Calculated properties

Within r2SCAN meta-GGA, Sr2Pd6GeBi (C2/m) is found to have a bismuth 6s occupation number per atom of 1.7, a Bi 6s-band center vs. E_F (occupied states) of -11.63 eV, a bismuth 6p occupation number per atom of 3.7 and a Bi 6p-band center vs. E_F (occupied states) of -3.09 eV.

RbPaP2O8 (P-3) was studied in r2SCAN meta-GGA, where its formation enthalpy equals -2.9 eV/atom.